At the rev-vdW-DF2//r2SCAN+rVV10 level, CH2 adsorbate on a bare silicon (100) substrate, p(2×2) buckled-dimer surface (molecularly adsorbed at 0.85 per nm²) (remark: the same calculation in r2SCAN+rVV10 missed its lab check) shows an adsorption energy (negative if bound) of -4.87 eV.
According to rev-vdW-DF2, SiCl2I2* on tetragonal MoSi2(110) (Mo/Si termination) (remark: this method missed its lab check) has an adsorption energy (negative if bound) of -2.78 eV and a formation energy (against HCl(g), SiH4(g), HI(g) and H2(g)) of -5.64 eV.
According to HSE06-D3//r2SCAN+rVV10, AlMe3 adsorbed on chlorinated monoclinic HfO2(-111), with 2.3 terminal Cl and 6.9 bridging Cl per nm² (coverage 0.76 per nm², intact) (remark: not checked against measurements; counts from the monomer, though the vapour can be largely dimers) has an adsorption energy (negative if bound) of -0.74 eV.
At the RPBE//rev-vdW-DF2 level, adsorbed RhF5 on Rh(111) (remark: the same calculation in rev-vdW-DF2 missed its lab check) shows an adsorption energy (negative if bound) of -3.22 eV and a formation energy (against Rh(s), HF(g) and H2(g)) of 3.17 eV.
According to ωB97M-V//r2SCAN+rVV10, Ta(NMe2)5 adsorbed on bare monoclinic ZrO2(-111) (molecularly adsorbed at 0.75 per nm²) (remark: not checked against measurements; partly dissociated, with a bond stretched by over 18%) has an adsorption energy (negative if bound) of -2.74 eV.
According to r2SCAN+rVV10, atomic O adsorbed on α-quartz SiO2(0001) with 9.7 geminal silanols per nm² (coverage 0.70 per nm²) (remark: this method missed its lab check; at best metastable, as a reacted form is lower in r2SCAN+rVV10; a bond of the surface opens) has an adsorption energy (negative if bound) of -1.07 eV and an adsorption energy (against half a free O2 molecule) of 1.76 eV.
At the ωB97M-V//r2SCAN+rVV10 level, SiCl4-adsorbed fluorinated α-Al2O3(0001) slab with 5.1 terminal and 5.1 bridging F per nm² (molecularly adsorbed at 0.73 per nm²) (remark: not checked against measurements) shows an adsorption energy (negative if bound) of -0.41 eV.
According to rev-vdW-DF2//r2SCAN+rVV10, acetic acid adsorbed on Ge(100)-(2×1), with one Cl on each dimer atom (molecularly adsorbed at 0.78 per nm²) (remark: not checked against measurements) has an adsorption energy (negative if bound) of -0.44 eV.